Calculated properties

formula, symmetry, case, method, remark, result
SnGe3, #8, "B at the Ge position (site 10 of 12), 1/36 substitution", optB88-vdW, -, electronic density of states near the Fermi level (within about 0.4 eV) 0.111 states/eV per atom
Ba2InGa7, #115, "neutral Ba vacancy defect, cell size N_atoms = 30", HISS, -, electronic density of states near the Fermi level (within about 0.4 eV) 0.253 states/eV per atom
Zr2Ta2WC5, #8, "Al at the Zr position (site 2 of 2), 1/6 substitution", DFT (r2SCAN), -, electronic density of states near the Fermi level (within about 0.4 eV) 0.264 states/eV per atom
Ta3W2Mo, #65, -, hybrid DFT (HSE06), -, electronic density of states near the Fermi level (within about 0.4 eV) 0.657 states/eV per atom
Pt4Ni, #12, -, DFT-PBEsol, "doubtful: the average over energy may be far from the value at the Fermi level itself, and can even change the other way", electronic density of states near the Fermi level (within about 0.4 eV) 1.453 states/eV per atom
Ni2CuAl, I4/mmm, "Pb substituting for Al, 1 in 8", DFT (r2SCAN), -, electronic density of states near the Fermi level (within about 0.4 eV) 0.390 states/eV per atom
CaLa3Se4, #65, "neutral La vacancy defect (site 2 of 2), cell size N_atoms = 32", DFT-PBEsol, -, electronic density of states near the Fermi level (within about 0.4 eV) 0.468 states/eV per atom
Pt5NiAs, Pmmm, "Ge substituting for As, 1 in 4", DFT (r2SCAN), -, electronic density of states near the Fermi level (within about 0.4 eV) 0.660 states/eV per atom; net spin magnetic moment per cell 0.000 μ_B; maximum atom-resolved spin moment 1.361 μ_B
Hf2TiTaN, #123, "neutral Ta vacancy defect, cell size N_atoms = 40", optB86b-vdW, -, electronic density of states near the Fermi level (within about 0.4 eV) 0.782 states/eV per atom
Ti2Au, #139, "neutral Ti vacancy defect, cell size N_atoms = 27", hybrid DFT (HSE06), -, electronic density of states near the Fermi level (within about 0.4 eV) 0.557 states/eV per atom
Ti2CoPd, Cmmm, -, HSE12, -, electronic density of states near the Fermi level (within about 0.4 eV) 0.618 states/eV per atom
Pt2CuAl, #123, "Na at the Al position, 1/8 substitution", DFT-PBEsol, -, electronic density of states near the Fermi level (within about 0.4 eV) 0.263 states/eV per atom